{"formula": "Ba2NiF6", "case": "(0001) film, about 9 Å thick (on the ordered crystal's own axes)", "xc": "rVV10", "electron affinity [eV]": 2.27}
{"formula": "Bi2 Sb1 Sc1 Se6", "sg": "Cm", "case": "two-dimensional (2D) nanosheet, 1 layer", "xc": "LDA", "remark": "doubtful", "electron affinity [eV]": 5.10}
{"formula": "Au1 Bi1 Ca1 Se3(010) slab", "sg": "P21/m", "case": "4.0 Å film", "xc": "PBEsol", "electron affinity [eV]": 4.07}
{"formula": "Hf2SnSe6", "sg": "C2/m", "case": "sheet, 2 layers", "xc": "mBEEF", "electron affinity [eV]": 5.55}
{"formula": "Pb1 S2 Sn1(010) slab", "sg": "C2/m", "case": "16.4 Å film", "xc": "TASK", "remark": "doubtful: the cells may differ in a second way, such as a distortion that only some of them made, so their differences needn't come from the stated change", "electron affinity [eV]": 2.63}
{"formula": "ilmenite MgTiO3(10-11) slab", "case": "16.7 Å film", "xc": "HSE06", "electron affinity [eV]": 2.11}
{"formula": "BeHg5Te6", "sg": "Cm", "case": "(010) surface, 13.5 Å film", "xc": "BLYP", "electron affinity [eV]": 4.14}
{"formula": "O6 Os2 Sr1(11-20) slab", "sg": "P-31m", "case": "10.6 Å film", "xc": "vdW-DF", "remark": "doubtful: the cells may differ in a second way, such as a distortion that only some of them made, so their differences needn't come from the stated change", "electron affinity [eV]": 4.47}
{"formula": "Al2 Ga3 P4 Sb1(11-20) slab", "sg": "R3m", "case": "5.9 Å film", "xc": "PBEsol", "electron affinity [eV]": 5.04}
{"formula": "Ag1 Al2 Au1 O4(11-20) slab", "sg": "P-6m2", "case": "5.8 Å film", "xc": "mBEEF", "electron affinity [eV]": 3.85}
{"formula": "As1 O8 V1 Y2(100) slab", "sg": "I-4m2", "case": "3.5 Å film", "xc": "HSE06", "electron affinity [eV]": 2.91}
{"formula": "Br1 Rh1 Te1", "sg": "P21/m", "case": "two-dimensional (2D) nanosheet, 2 layers", "xc": "HSE06+D3", "electron affinity [eV]": 5.20}